| Formula | Symmetry | System | Method | Remark | Result |
|---|---|---|---|---|---|
| GaN(0001), with three Cl for every four top Ga atoms | - | one impact of a neutral 15 eV Ar atom, incident along the normal, aimed at a point 0.1 Å from the highest atom, which is Cl, on a line that passes 0.13 Å from Cl 2.1 Å above the top and 0.40 Å from Ga at the top, slab at 0 K | PBEsol molecular dynamics | not checked against measurements; one trajectory, not a mean | number of the slab's bonds left broken between the atoms that remain, after relaxing 4; number of bonds newly made in the slab between the atoms left, after relaxation 4 |
| wurtzite BeO | P63mc | Pt on Be's site | G0W0@r2SCAN + r2SCAN relaxation energies | spin-orbit coupling matters here, and is left out; less sure for a partly filled d or f shell; an unsure finite-size correction; the host's gap may be too narrow; not converged with the cell's size; not checked against measurements | (2−/4−) level relative to the valence band maximum 9.26 eV |
| a-In-Zn-O (In:Zn = 1:3) containing an O_i defect | - | - | HSE06 (relaxed in HSE06) | a learned potential made the glass; not checked against measurements; it may sooner change its charge at most sites; a lower hop is often missed | standard deviation over sites of the lowest single-hop barrier (charge 0, the O-O bond passes to another pair of O) 0.24 eV |
| anatase (titanium(IV) oxide) | - | substitutional aluminum on the titanium site, spin magnetic moments of 2 and 1 μB in charge states +1 and 0, respectively | HISS | the same atoms are lower as another defect; such values missed their lab check | Eem for electron capture at q = +1 (vertical, if radiative) 1.63 eV |
| VN | P-6m2 | dissolved Ni, rich limits set by the pure elements or spontaneous vacancies, ignoring other compounds | PBEsol on r2SCAN geometries | the same calculation in r2SCAN missed its lab check; this route is in doubt | activation energy for N-vacancy-mediated diffusion at equilibrium under V-rich conditions, referenced to the most stable site 4.48 eV; equilibrium Ea for N-vacancy-assisted diffusion from the ground-state site, N-rich 12.75 eV |
| transition state for the gas-phase ligand-exchange reaction SiH2I2 + Al(CH3)2Cl → SiHClI2 + AlH(CH3)2 | - | via the spin-singlet route | ωB97X-D3(BJ) | - | imag. freq. (abs. value) 62 cm^-1; additional inter-reactant Si–Al bond distance 2.90 Å; Mayer bond order of the additional Si–Al bond between the two reactants 0.17; sum of Hirshfeld charges on the atoms of the first reactant -0.11 e |
| SiC (carborundum) | P63mc | V substituting for Si at the C-core vacancy-type Frank partial dislocation, 4H polytype, b = 1/4[0001], ξ along ⟨11-20⟩, faulted (0001) plane, lowest-energy core among those searched, 12.3 Å line length per defect | r2SCAN | - | distance between vanadium and its closest atom in the bulk, charge 0 1.96 Å; Lowdin charge of V, bulk defect in charge state 0 1.13 e; Hirshfeld-projected atomic moment of vanadium in the bulk for defect charge 0 0.92 μ_B; relaxation volume in the bulk, charge state 0 3.9 Å³ |
| amorphous In-Ga oxide (In:Ga = 1:2) | - | O atom (bonded to 1 In and 3 Ga; 2.51 Å from the defect) at an O vacancy with one H 2.7 Å away (charge -1; as H on metal; the missing O was bonded to 1 In and 2 Ga; the metals nearest to the vacant site are Ga at 0.8 Å, In at 2.3 Å, Ga at 2.8 Å, Ga at 3.2 Å and Ga at 3.5 Å) | r2SCAN | not checked against measurements; a learned potential made the glass; metals trap two of the electrons, and in HSE06 such forms are almost never as stable as charge +1; without the cell's charged background, about 0.2 eV higher per unit of positive charge; with the core hole its sign may differ | initial-state contribution to the O 1s binding energy shift from the average over O atoms in the defect-free film 0.14 eV; initial-state O 1s core-level binding energy shift relative to the same atom in the defect-free structure 0.08 eV |
| monoclinic hafnium(IV) oxide | P21/c | niobium–hydrogen complex (Nb(Hf)–H(i)), charge +1, spin 1/2, about C1 symmetry, nucleus: H with 1 O at 0.98 Å and 1 Nb at 2.33 Å, part of the defect, 2.33 Å from the atom with the most spin | PBEsol on HSE06 geometries | - | ¹H isotropic hyperfine coupling constant 17.0 MHz; electron–nuclear dipolar coupling A_dip of ¹H (A∥ = A_iso + 2A_dip) 5.02 MHz; atomic spin population (Voronoi partitioning) 0.020 electrons |
| HfCl4 + SiF4 → HfCl3F + SiClF3 (gas-phase ligand exchange) | - | - | ωB97M-V//ωB97X-D3(BJ) | - | Eckart tunneling correction factor for the highest transition state at 100 °C 1; Eckart tunneling correction factor for the highest transition state at 200 °C 1; Eckart tunneling correction factor for the highest transition state at 300 °C 1; Eckart tunneling correction factor for the highest transition state at 400 °C 1 |
| C-type yttrium sesquioxide | - | substitutional bismuth on the yttrium site, ground-state configuration in each charge state | DD-r2SCAN | not checked against measurements | minimum principal component of the elastic dipole tensor, charge state +2, Fermi level at the valence band maximum (positive for expansion) -4.2 eV; middle principal elastic dipole moment at charge +2, Fermi level at VBM (sign convention: positive expands the crystal) -4.2 eV; largest elastic dipole eigenvalue at charge +2, Fermi energy at the valence-band maximum (positive if the lattice expands) -1.8 eV |
| elementary step CH3CH(CH3)OH* → CH3CH(CH3)O* + H* over Ru(0001) in the presence of 1.3 adsorbed PhEt molecules per nm² | - | 1.59 nm² cell, PhEt: ethylbenzene | harmonic transition-state theory on RPBE//rev-vdW-DF2 | any barrier to entering the layer is left out; may be too fast, as any rise to the separated fragments isn't counted | log10 of the reactive uptake coefficient at 300 °C, excluding site blocking by the layer -10.1 |
| amorphous GaZnO_x (Ga/Zn = 2/1) | - | O atom (bonded to 2 Ga and 1 Zn at 1.85 to 1.96 Å), pristine structure from quench run 7 | HSE06 on r2SCAN geometries | such values missed their lab check; a learned potential made the glass | ¹⁷O quadrupole coupling constant (C_Q) 6.03 MHz |
| amorphous InGaZnO_x (In/Ga/Zn molar ratio 4/2/3) | - | O atom (bonded to 3 In and 1 Zn; 3.60 Å from the defect) at an O vacancy (charge +2; the missing O was bonded to 2 In, 1 Ga and 1 Zn; nearest metals In at 2.1 Å, Zn at 2.3 Å, Ga at 2.5 Å, In at 2.7 Å and In at 3.4 Å) | HSE06 on r2SCAN geometries | such values missed their lab check; a learned potential made the glass | ¹⁷O quadrupole coupling constant (C_Q) -1.73 MHz |
| the reaction AlCl3F* → AlCl3* + F* on Al-terminated D023-ZrAl3(110) | - | - | r2SCAN+rVV10//rev-vdW-DF2 | this method puts whole depositions too far uphill | energy change of the surface reaction, each species adsorbed on its own -0.17 eV |
| Si3H8* → SiH3SiH2SiH2* + H* on F-precovered, Si-terminated tetragonal WSi2(112) (14.5 F/nm²) | - | surface cell area 1.24 nm² | rev-vdW-DF2 | the layer has a lower arrangement that the search missed; the surface itself rearranges; counts from the reactant's rearranged layer; the top may be too high, as its layer is in a higher form than the reactant's; may include a further rebuilding of the surface | Si–H distance in the transition state, breaking bond 1.82 Å; TS imaginary mode frequency with a frozen slab (absolute value) 809 cm^-1; net Bader charge of the adsorbate at the transition state -0.03 e; zero-point energy contribution to the forward activation barrier -0.07 eV |
| oxidative addition reaction Mo(CO)5 + H2S → MoH(SH)(CO)5 in the gas phase | - | - | CCSD(T)//ωB97X-D3(BJ) | the same calculation in ωB97M-V missed its lab check on transition metals' reaction enthalpies; the path may end in a higher isomer of the product | enthalpy of reaction at 298 K -48.9 kJ mol⁻¹ |
| zinc-blende GeSi | F-43m | substitutional cadmium on the silicon site, an ordered alloy, charge -1, spin 1/2, about Cs symmetry, nucleus: Ge with 4 Si at 2.40 to 2.41 Å, 3.79 Å from the atom with the most spin, mean of 2 alike | r2SCAN on HSE06 geometries | sensitive to the k-mesh; the isotropic part lacks core polarization | isotropic ⁷³Ge hyperfine constant -7.94 MHz; ⁷³Ge dipolar hyperfine constant T (A∥ = a_iso + 2T) -2.12 MHz |
| otherwise clean GaP(001) with the 2×4 mixed-dimer reconstruction | - | reaction AsH3(g) + Cl* → AsH2* + HCl(g) (exchange with a surface group; the molecule's H atom bonds to the surface group's Cl atom, and the rest of the molecule stays on the surface) at a surface Ga atom, with H bonded to a neighboring P, cell area 2.36 nm² | RPBE//r2SCAN+rVV10 | not checked against measurements; the barrier may be largely the molecule's release from another site | activation energy, taken as the largest minimum-to-saddle rise 1.00 eV; transition-state energy relative to the separated reactants 0.90 eV; reverse barrier (from the adsorbed state) 1.12 eV; overall activation energy (maximum energy increase from any state to any later state, including desorption) 1.00 eV |
| amorphous InGaZnO_x (In/Ga/Zn molar ratio 1/4/1) | - | O atom (bonded to 2 Ga and 1 Zn at 1.83 to 1.95 Å), pristine structure from quench run 6 | r2SCAN | such values missed their lab check; a learned potential made the glass | ¹⁷O quadrupole coupling constant (C_Q) 5.16 MHz; η (EFG) 0.30 |
| bare α-Al2O3(0001) | - | surface Al atom (bonded to 5 O; 1.6 Å below the adsorbate-free surface's top heavy atom; one of 2 alike) beside intact adsorbed WOCl4, coverage 0.73 per nm² | r2SCAN ΔSCF on r2SCAN+rVV10 geometries | its lab check passed, but had no case like this; partly dissociated, with a bond stretched by over 18%; at best metastable, as a reacted form is lower; a bond of the surface opens | Al 2p3/2 core-level shift with respect to the substrate line 0.01 eV; initial-state term of ΔEB(Al 2p3/2) relative to the substrate line -0.08 eV; final-state component of the Al 2p3/2 CLS (referenced to the substrate line) 0.09 eV |
| Fe at the coincidence-site-lattice interface Ru(0001)/β-Si3N4(0001) | - | most open Ru site, solute density 1/1.58 nm⁻², coincidence cell 25:3, twist 30°, ε(Si3N4) = 2.6%, 2.6% | r2SCAN | not checked against measurements; an idealized interface, with no sites tried inside the Si3N4 | energy of the segregated solute minus that of the solute on a substitutional site in bulk Ru -0.63 eV |
| Sc- and W-codoped o-Hf0.5Zr0.5O2 (Pca2₁), Sc at 12.5% and W at 6.25% of the cation sublattice | - | 0 GPa, one Hf13Zr13Sc4W2O64 quasirandom supercell, spatially uniform +P to −P switching, cross-plane oxygen motion through Pbcm | r2SCAN+rVV10 | - | VTS per cation 32.42 Å³; computed bandgap (at the transition state) 2.42 eV |
| gaseous Si(OCH3)2(OH)2 | - | - | ωB97X-D3(BJ) | - | μ 0.19 D |